Calculated properties

Within HSE06, a sheet of 2H-WSSe (2L) (remark: doubtful) is found to have a VBM depth below vacuum of 4.8 eV.
Within PBE+D3(BJ), TaSTe [P-6m2] (remark: doubtful) is found to have an electronic density of states near the Fermi level (within about 0.4 eV) of 0.805 states/eV per atom.
A neutral In antisite on the Ga site (In$_{Ga}$) in In$_{3}$GaTe$_{2}$Se$_{2}$ [P3m1, No. 156] (32-atom cell, μ$_{i}$ = μ$_{i}$(pure element)) was studied in SevenNet-l3i5+D3(BJ) (machine-learned potential), where its energy of formation equals 0.0 eV.
Ru substituting for Ir (Ru$_{Ir}$) in Mn$_{2}$IrCoGe$_{2}$ [P$\bar{6}$m2, No. 187] (1 out of 6) was studied in PET-OMat-S (machine-learned potential), where its substitution energy equals 0.2 eV.